Calculations on RbSrCO3F (P-6m2, hexagonal) with r²SCAN yield a most intense Raman peak of 129 1/cm, a percent of the area under the Raman spectrum due to the strongest band of 72, a differential Raman cross section per unit volume of the strongest line of 83 ×10⁻⁹ per cm per sr, a Raman efficiency (total) of 120 ×10⁻⁹ per cm per sr and an average electronic contribution to the dielectric constant of 2.31.
With r2SCAN+U, we obtain for clinopyroxene NaGe2VO6 (calculated at 300 K) a lattice thermal conductivity of 4.6 W/m·K, an isotopically pure κph of 4.6 W/m·K, a κph with boundary scattering for 100 nm grains of 3.6 W/m·K, a phonon thermal diffusivity Dph of 1.7 mm²/s, an isochoric heat capacity per unit volume of 2.64 MJ/(m³ K) and a Cv-weighted anharmonic phonon linewidth as % of frequency of 2.2.